Computed values

When BaCeCuS3 (space group Cmcm) is calculated with r²SCAN+rVV10, the total magnetic moment per atom is 0.00 μB per atom.
We ran r²SCAN+U+rVV10 on NH4CuPO4·H2O (space group Pmn21) and found that its μ_0M_s is 0.10 T.